Computed values

DFT-r2SCAN gives Mo in Im-3m (in shear on (110) along [1-10], other stresses relaxed) a d(Mo–Mo) (most elongated Mo–Mo bond, shear strain γ = 0%) of 3.151 Å, a d(Mo–Mo) (most elongated Mo–Mo bond, shear strain γ = 1.4%) of 3.174 Å, a d(Mo–Mo) (most elongated Mo–Mo bond, shear strain γ = 3.5%) of 3.208 Å, a d(Mo–Mo) (most elongated Mo–Mo bond, shear strain γ = 7%) of 3.268 Å, a d(Mo–Mo) (most elongated Mo–Mo bond, shear strain γ = 10.5%) of 3.329 Å and a d(Mo–Mo) (most elongated Mo–Mo bond, shear strain γ = 14%) of 3.392 Å.
r2SCAN+rVV10//rev-vdW-DF2 gives the reaction CCHC(O)CHCCHC* → CCHCCHCO* + CHC* on Ru(0001) (remark: not checked against measurements) a ΔrE for separately adsorbed species of 0.10 eV.
B2GP-PLYP-D3(BJ)//ωB97X-D3(BJ) predicts that the gas-phase ion-pair formation e⁻ + SnH3Me → SnH2Me⁺ + H⁻ + e⁻ (remark: not checked against measurements) has a thermochemical threshold Eth(0 K) of 9.71 eV.
optB88-vdW//rev-vdW-DF2 gives decomposition of surface-bound RuCl2(CO)2 to RuCl(CO)2* and Cl* on Ru/Si-terminated CsCl-type RuSi (110) (remark: this method puts whole depositions too far uphill) a ΔrE for separately adsorbed species of 0.22 eV.